{"compound": "non-crystalline SiO2 of normal mass density from a bond-switching simulation", "system": "reaction Si-O + H2O → Si-OH + H-O of one molecule with one Si-O bond, lowest identified by screening such bonds", "method": "PBE0-D3(BJ) on r²SCAN+rVV10 geometries", "remark": "the same calculation in r2SCAN+rVV10 missed its lab check on reaction energies; the glass is a bond-switching model", "energy change on reaction, starting from the free gas and the gas-free glass (negative when favoured) [eV]": -0.88}
{"compound": "free-standing single layer of 1T-HfS2 with one adsorbed fluorine atom", "method": "r²SCAN+rVV10", "remark": "the same atoms are lower as another defect; such values missed their lab check", "transition level (1+/1−) above Ev [eV]": 0.03, "transition level (1+/1−) below Ec [eV]": 1.59, "ε(+1/-1) vs. vacuum [eV]": -6.67}
{"compound": "clean Ge(001)-2x1", "system": "reaction C2H4(g) → C2H4* (addition to dangling bonds; one C atom bonds to each site) at neighbouring atoms of two dimers in one row (bare Ge and bare Ge), slab model with a 2.56 nm² lateral cell", "method": "r²SCAN+rVV10", "shorter of the two new C-Ge bond distances in the product [angstrom]": 2.04, "longer of the two new C-Ge bond distances in the product [angstrom]": 2.04}
{"compound": "melt-quenched amorphous InGaZnO4 (quench rate 270 K/ps)", "system": "O atom (neighbours Ga at 1.98 Å (which has 5 O), In at 2.07 Å (4 O), In at 2.08 Å (5 O); 3.18 Å from the defect) at an O vacancy (charge +2; the missing O was bonded to 2 In, 1 Ga and 1 Zn; nearest metals In at 2.3 Å, Zn at 2.5 Å, In at 3.0 Å, Ga at 3.3 Å and Ga at 3.4 Å)", "method": "HSE06 on r²SCAN geometries", "remark": "such values missed their lab check; a learned potential made the glass; includes a lasting rearrangement of the glass", "¹⁷O QCC (C_Q) [MHz]": 5.71, "asymmetry ηQ of the quadrupole coupling tensor": 0.39}
{"compound": "Ti", "space_group": "P63/mmc", "system": "F migration by the interstitial mechanism, in the fastest direction, nearly isotropic, under 1 bar each of HF and H2, as if the solution stayed dilute and no compound formed", "method": "RPBE + harmonic transition-state theory on rescaled r²SCAN geometries and vibrations", "remark": "not checked against measurements; beyond the dilute limit, so only a formal value", "log10 permeability in atoms/(m·s) at 100 °C": 7.2, "log10 permeability in atoms/(m·s) at 400 °C": 12.0}
{"compound": "S-substitutional Si in freestanding ML 2H-MoS2", "method": "HSE06", "remark": "such sites, shapes and spins missed their lab check", "μ_spin, net, at charge +2 [Bohr magnetons]": 0.0, "nearest-neighbour Si–S distance in charge state +2 [angstrom]": 2.36, "Bader charge on Si (q = +2) [e]": 0.85, "μ_spin, net, at charge +1 [Bohr magnetons]": 1, "nearest-neighbour Si–S distance in charge state +1 [angstrom]": 2.49, "Bader charge on Si (q = +1) [e]": 0.53}
{"compound": "Ru(0001) (clean surface)", "system": "(cyclopentadienyl)tris(dimethylamido)hafnium adsorbed on a full inhibitor layer of butylamine (bound by BuNH2 → C4H10N* + ½ H2; 2.5 per nm²), 1.57 nm² of surface per supercell", "method": "r²SCAN+rVV10", "min. d(H···H) between adsorbate and inhibitor [angstrom]": 1.99, "vertical distance of the precursor's Hf above the undisturbed layer's highest heavy atom [angstrom]": 2.1, "net Bader charge of the adsorbed molecule [e]": -0.01}
{"compound": "alpha-Al2O3", "space_group": "R-3c", "system": "Mg on Al's site next to interstitial H, charge -1, spin 1/2, about C3 symmetry", "method": "HSE06", "remark": "this charge is never the stable one", "summed spin population Σρ(Al) [electrons]": 0.01, "summed spin population Σρ(H) [electrons]": 0.68, "summed spin population Σρ(Mg) [electrons]": 0.01, "summed spin population Σρ(O) [electrons]": 0.31}